{"compound": "the aqueous equilibrium [Ru(C6H5N3)(H2O)5]³⁺ + C6H5N3 ⇌ [Ru(C6H5N3)2(H2O)4]³⁺ + H2O", "system": "ligand, in any protonation state: benzotriazole", "method": "ωB97M-V/SMD//B3LYP-D4 with no outer waters", "remark": "this method missed its lab check; the method's mean absolute error on like measurements is 9.3 log units", "log10 of the complex formation constant at 25 °C": 7.0, "ΔG°_rxn(25 °C) [kJ/mol]": -39.8}
{"compound": "complex formation equilibrium [Al(H2O)6]³⁺ + C8H4O4²⁻ ⇄ [Al(C8H4O4)(H2O)4]⁺ + 2 H2O in aqueous medium", "system": "ligand, in any protonation state: phthalate", "method": "ωB97M-V/SMD//B3LYP-D4 with no outer waters", "remark": "this method missed its lab check; the method's mean absolute error on like measurements is 9.3 log units", "log10 of the complex formation constant at 25 °C": 21.4, "ΔG°_rxn(25 °C) [kJ/mol]": -121.9}